Simulation summary

| Formula | Space group | Case | Theory | Remark | ω_max(Γ) [cm-1] | expt. |
|---|---|---|---|---|---|---|
| SrCaSn2O6 | P4/mmm | - | CHGNet 0.3.0 (machine-learned potential) | without LO-TO splitting | 732 | - |
| HfO2 | Pca21 | +2% biaxial strain in the (001) plane | GGA-PBEsol | without LO-TO splitting | 709 | unstrained HfO2 (monoclinic, P21/c): highest zone-centre phonon = 774 cm⁻¹ (highest Raman-active mode, Raman spectroscopy) |
| LiFeC2O6 | R32 | - | PET-OMat-S (machine-learned potential) | without LO-TO splitting | 1388 | - |
| rock-salt TiN | Fm-3m | -1% uniaxial strain along [001] | GFN1-xTB (tight binding) | without LO-TO splitting | 309 | - |